Within r2SCAN meta-GGA, H in the Σ = 5 (310) symmetric tilt boundary of fcc Al, tilt axis [001] (interstitial dopant, areal concentration 3.96×10¹⁸ m⁻²) (remark: the solute changed the boundary's structure) is found to have a shortest H–Al interatomic distance of 1.79 Å and a solute-induced expansion normal to the boundary (relative to the clean boundary) of 0.16 Å.